Computed values

Formula	Space group	Theory	Result
potassium lanthanum actinium telluride (K2LaAcTe4)	P2/m	r2SCAN+rVV10	bulk modulus divided by modulus of rigidity 1.65; longitudinal sound velocity 3.15 km s⁻¹; transverse sound velocity 1.83 km s⁻¹; Debye velocity 2.03 km s⁻¹; θD 177 K; minimum lattice thermal conductivity κ_min 0.33 W/(m K)
Sr2ScZrAs4	P2/m	r2SCAN+rVV10	optical dielectric constant (real part, 633 nm) 4.4; imaginary part of the dielectric function at 633 nm 10
strontium beryllium arsenide (SrBeAs2)	Fmm2	r2SCAN	enthalpy of formation -0.8 eV per atom
K2BiI5O15	Aem2	r2SCAN	occupation n_5p per I atom 2.2; occupied I 5p band centre relative to the VBM -5.04 eV; occupation n_2p per O atom 5.0; occupied O 2p band centre relative to the VBM -2.32 eV
SrCoNi	Imma	r2SCAN	interband imaginary permittivity ε″ at 3 eV 10; interband imaginary permittivity ε″ at 5 eV 5.7
Ca4ZrTi3Si4O20	P-1	r2SCAN shifted to the HSE06 gap	index of refraction at 25° to the a-axis for a wavelength of 589 nm 1.89; refractive index at 589 nm at 14° to the c axis 1.91; n (λ = 589 nm, E at 7° to b) 2.05
calcium manganese oxide (Ca2MnO3)	I4/mmm	r2SCAN+U shifted to the HSE06 gap	long-wavelength refractive index 1.91; ion-clamped dielectric constant 3.66; refractive index at a wavelength of 589 nm 1.95; long-wavelength refractive-index anisotropy 0.006; birefringence Δn at 589 nm 0.010; Vd 34
RuCuZnGa	Pmmm	r2SCAN	occupation n_4s per Ga atom 1.2; barycentre of the filled part of the Ga 4s band referenced to the Fermi energy -7.82 eV; occupation n_4p per Ga atom 2.5; barycentre of the filled part of the Ga 4p band referenced to the Fermi energy -4.51 eV